Calculated properties

crystal; symmetry; case; method; remark; result; experiment
Li3AsSSe3; Cc; -; mBEEF; -; near-Fermi-level density of states (DOS, window half-width ≈ 0.4 eV) 0.360 states/eV per atom; -
WCo2Zn; P4/mmm; -0.8% biaxial strain in the (001) plane; HISS+SOC; -; calculated electronic band gap 0.00 eV; -
Mg3GeS2Se2; Cmmm, no. 65; -; DFT (r2SCAN); -; CBM effective mass 0.28 m_0; -
In3Al2Ga2P2As5; Cm, no. 8; -; DFT (PBEsol); -; orientationally averaged effective hole mass (harmonic average) 0.121 m_0; -
Mg4Sn2STe5; P3m1, no. 156; -; HSE03+SOC; -; atomic volume 26.9 Å³/atom; -
W2Mo2CrC5; Amm2, no. 38; -; PET-OMat-S (machine-learned potential); -; "modulus of rigidity (Hill average) 245.3 GPa; Hill Young's modulus EH 597.1 GPa; isotropic Poisson ratio (VRH) 0.217; polycrystalline P-wave velocity 7.828 km/s; polycrystalline shear wave velocity 4.706 km/s; Debye temperature from elastic wave velocities 717.7 K"; -
SbPOCl8; Pnma, no. 62; pressurized to 1 GPa; rVV10; -; calculated electronic band gap 1.45 eV; -
Zr4Pt4SnGeSi2; Pm; -; DFT (PBEsol); doubtful; CBM effective mass 1.06 m_0; -
NbIrAgAl; P4_2/mmc, no. 131; -; DFT-LDA; -; near-Fermi-level density of states (DOS, window half-width ≈ 0.2 eV) 0.604 states/eV per atom; -
SnReS2Se2; P-3m1, no. 164; -; MVS; -; "near-Fermi-level density of states (DOS, window half-width ≈ 0.2 eV) 0.132 states/eV per atom; spin polarisation in the vicinity of the Fermi level 29.83 %; highest spin magnetic moment among all atomic sites 2.429 Bohr magnetons"; -
Ag3AlF8; C222, no. 21; -2% axial strain in the [100] direction; DFT (PBEsol); -; calculated electronic band gap 0.00 eV; -
MgV2O5; Cmcm, no. 63; pressurized to 6 GPa; DFT (r2SCAN); doubtful; orientationally averaged effective hole mass (harmonic average) 4.907 m_0; -
Al7N3Sb2As2; P1, no. 1; -; hybrid DFT (HSE06); -; calculated electronic band gap 1.21 eV; -
Zn2SbTi3O8; R-3m, no. 166; -; DFT (PBEsol); -; "near-Fermi-level density of states (DOS, window half-width ≈ 0.4 eV) 0.352 states/eV per atom; modulus of rigidity (Hill average) 63.25 GPa; Hill Young's modulus EH 166.1 GPa; second-order elastic constant C11 219.0 GPa; second-order elastic constant C12 105.9 GPa; second-order elastic constant C13 98.20 GPa"; -
NiSi2; Fm-3m; +0.75% biaxial strain in the (001) plane; GFN1-xTB (tight binding); -; frequency of the lowest Γ-point optical mode (negative values denote imaginary frequencies) 171.6 cm⁻¹; -
In7GaAs4P4; Pm, no. 6; -; sX-LDA; -; calculated electronic band gap 0.42 eV; -
HfSn3S6Se2; C2, no. 5; -; DFT (PBEsol); doubtful: the gap is so narrow that the bands may be inverted; CBM effective mass 0.33 m_0; -
C10H22MnN4O16P4; P-1, no. 2; pressurized to 7.5 GPa; vdW-DF-C09; -; highest spin magnetic moment among all atomic sites 4.450 Bohr magnetons; -
Al7P6Sb; Cm, no. 8; +0.75% axial strain in the [010] direction; DSH; -; calculated minimum vertical band gap 1.420 eV; -
Ag2CdSnTeS2Se; Cm, no. 8; +1.2% axial strain in the [010] direction; DFT (r2SCAN); -; calculated minimum vertical band gap 0.219 eV; -
BaSr3Zr4O12; P-42m, no. 111; ε_biax = +1% in the (001) plane; DFT (PBEsol); -; "E(ε) − E(0) 2.378 meV per atom; mean in-plane stress (negative in compression) 2.805 GPa"; -
Ag2B2SSe3; P1, no. 1; P1 configuration, 50% heteroatomic pairs; PET-OMat-S (machine-learned potential); -; bulk modulus 72 GPa; -
Fe3InCd2; P4/mmm, no. 123; -; DFT (PBEsol); -; "Hill Young's modulus EH 122.5 GPa; second-order elastic constant C11 209.1 GPa; second-order elastic constant C12 47.29 GPa; second-order elastic constant C13 94.54 GPa; second-order elastic constant C33 144.3 GPa; second-order elastic constant C44 69.22 GPa"; -
scandium oxide; Pbcn, no. 60; -; PBE0; -; calculated minimum vertical band gap 6.226 eV; Sc2O3 (Ia-3): band gap 5.7 eV
Cd2Hg2S3Se; Pm; -1.5% biaxial strain in the (010) plane; Stillinger-Weber (force field); -; atomic volume 25.2 Å³/atom; -
MnNi2Al3; P4/mmm; -; TM; doubtful; "near-Fermi-level density of states (DOS, window half-width ≈ 0.4 eV) 0.461 states/eV per atom; spin polarisation in the vicinity of the Fermi level -5.87 %; highest spin magnetic moment among all atomic sites 2.423 Bohr magnetons"; -
C2H4O2SSe; Pc, no. 7; pressurized to 4.5 GPa; TM; -; CBM effective mass 0.85 m_0; -
CdZn2SeTe2; P3m1, no. 156; +0.75% axial strain in the [11-20] direction; TPSSh; -; calculated minimum vertical band gap 0.890 eV; -
C10H24Cu2N4O8; P-1; at 0.5 GPa; r2SCAN+D3(BJ); "not the ground state; without LO-TO splitting"; highest Γ-point phonon frequency 3180 cm⁻¹; -
Cs2HfF4Br2; C2/m; -; DFT (PBEsol); -; frequency of the lowest Γ-point optical mode (negative values denote imaginary frequencies) 19.56 cm⁻¹; -
C8H6Se2; P2_1/c, no. 14; pressurized to 3 GPa; HSE06+D3; -; "cell length a 9.144 Å; lattice parameter b 5.405 Å; c 7.408 Å; crystallographic density Dx 2.562 g/cm3; average nearest-neighbor distance 1.211 Å; minimum first-shell distance around Se 1.843 Å"; -
WAs; Pnma, no. 62; -; rev-vdW-DF2; -; "reflectivity R(λ = 589 nm) 51.64 %; index of refraction n for 589 nm light 3.527; extinction coefficient at 589 nm 2.946; index of refraction n for 193 nm light 2.305; extinction coefficient at 193 nm 3.027"; -